clean NiSi(010) (Pnma setting, b the shortest axis), surface Si atom (bonded to 4 Ni and Si, and to N of the adsorbate; level with the adsorbate-free surface's top heavy atom) beside intact adsorbed HNMe2, θ = 0.89 nm⁻² | r2SCAN+rVV10 (remark: the thin slab distorts; the surface is metastable, as it has a lower form) | smallest bonded Si–Ni distance 2.24 Å | longest Si–Ni bond 2.40 Å | silicon–silicon bond length 2.46 Å | substrate–adsorbate bond distance d(Si–N) 1.96 Å